First-principles data

When MgSbTe2Cl (C2/m) is calculated with r²SCAN, the bulk modulus B<sub>0</sub> is 22 GPa. When HfWS2Se2 (Cm) is calculated with r²SCAN+rVV10, the bulk modulus B<sub>0</sub> is 42 GPa. We ran MACE-MPA-0 (machine-learned potential) on BiLaMg<sub>2</sub>O<sub>6</sub> (No. 146) and found that its bulk modulus B<sub>0</sub> is 101 GPa. When C15 NbCo2 (Fd-3m) is calculated with r²SCAN, the bulk modulus B<sub>0</sub> is 255 GPa. We ran MACE-MPA-0 (machine-learned potential) on Ir<sub>3</sub>Ta (No. 166) and found that its bulk modulus B<sub>0</sub> is 383 GPa. When InTe<sub>2</sub> (No. 164) is calculated with r²SCAN, the bulk modulus B<sub>0</sub> is 48 GPa. We ran HSE06 on LaY3Ag2 (P4/mmm) and found that its bulk modulus B<sub>0</sub> is 46 GPa. We ran vdW-DF2 on CuPtO<sub>2</sub> (No. 10) (at the lattice parameters of PtAgO<sub>2</sub>) and found that its bulk modulus B<sub>0</sub> is 56 GPa. When SnSc<sub>2</sub>ZnN<sub>4</sub> (No. 6) is calculated with PET-OMAD-S (machine-learned potential), the bulk modulus B<sub>0</sub> is 138 GPa. We ran HSE06 on Mo4AlGeC2 (P-6m2) and found that its bulk modulus B<sub>0</sub> is 222 GPa. We ran BEEF-vdW on H2Cd2O3 (P-3m1) and found that its bulk modulus B<sub>0</sub> is 35 GPa. When LaPd2Zn2 (I4/mmm) is calculated with PBEsol, the bulk modulus B<sub>0</sub> is 100 GPa. When GaAs (No. 194) (at the lattice parameters of AlAs) is calculated with GFN1-xTB (tight binding) (remark: doubtful: it relaxed to a cell whose proportions differ from the given one's by over 8%), the bulk modulus B<sub>0</sub> is 132 GPa. Experimentally, unstrained GaAs (zincblende, F-43m) has a bulk modulus of 75.5 GPa (300 K). When Ni<sub>4</sub>Cu<sub>3</sub>Co (No. 123) is calculated with SevenNet-l3i5 (machine-learned potential), the bulk modulus B<sub>0</sub> is 170 GPa. When Cd<sub>12</sub>Gd<sub>3</sub>Ca (No. 187) is calculated with PET-OMat-S (machine-learned potential), the bulk modulus B<sub>0</sub> is 47 GPa. We ran PET-OMat-S (machine-learned potential) on CoPt3 (Pm-3m) and found that its bulk modulus B<sub>0</sub> is 215 GPa. We ran PBEsol on AlPt<sub>2</sub>CaSi (No. 129) and found that its bulk modulus B<sub>0</sub> is 127 GPa. We ran MACE-MPA-0 (machine-learned potential) on Ta4CO2N (P4/mmm) (remark: doubtful: it relaxed to a cell whose proportions differ from the given one's by over 8%) and found that its bulk modulus B<sub>0</sub> is 347 GPa. When ZnPt<sub>6</sub>Sc (No. 123) is calculated with HSE06, the bulk modulus B<sub>0</sub> is 226 GPa. When ZnKRbTe (No. 216) (at the lattice parameters of RbKHgTe) is calculated with HSE06, the bulk modulus B<sub>0</sub> is 12 GPa. When PtCo<sub>2</sub>V (No. 123) is calculated with r²SCAN (remark: doubtful), the bulk modulus B<sub>0</sub> is 196 GPa. We ran SevenNet-0 (machine-learned potential) on Li<sub>3</sub>Co<sub>2</sub>Hf<sub>3</sub> (No. 189) (remark: doubtful: it relaxed to a cell whose proportions differ from the given one's by over 8%) and found that its bulk modulus B<sub>0</sub> is 84 GPa. We ran GAM on HgRuBa<sub>2</sub>N (No. 123) and found that its bulk modulus B<sub>0</sub> is 46 GPa. We ran PET-OMat-S (machine-learned potential) on MnCr<sub>3</sub> (No. 63) and found that its bulk modulus B<sub>0</sub> is 186 GPa. We ran MACE-MPA-0 (machine-learned potential) on CdNiAu<sub>4</sub> (No. 123) and found that its bulk modulus B<sub>0</sub> is 117 GPa. We ran r²SCAN+D3(BJ) on Te (No. 76) and found that its bulk modulus B<sub>0</sub> is 14 GPa. When Te (hexagonal, P3121) is measured, the bulk modulus is 23.02 GPa. When Ti<sub>6</sub>Co<sub>5</sub> (No. 71) is calculated with r²SCAN, the bulk modulus B<sub>0</sub> is 170 GPa. When B<sub>8</sub>AsP<sub>3</sub>Sb<sub>4</sub> (No. 5) is calculated with PET-OMAD-S (machine-learned potential), the bulk modulus B<sub>0</sub> is 128 GPa. We ran MACE-MPA-0 (machine-learned potential) on Ca2MgPd4Al3 (P-4m2) and found that its bulk modulus B<sub>0</sub> is 70 GPa. We ran SevenNet-0 (machine-learned potential) on SnGe<sub>2</sub>Si<sub>2</sub> (No. 44) and found that its bulk modulus B<sub>0</sub> is 60 GPa. We ran HSE06 on InHf<sub>2</sub>Te<sub>4</sub> (No. 10) and found that its bulk modulus B<sub>0</sub> is 26 GPa. We ran PBEsol on NiAgBa<sub>2</sub>Sb<sub>2</sub> (No. 187) and found that its bulk modulus B<sub>0</sub> is 51 GPa.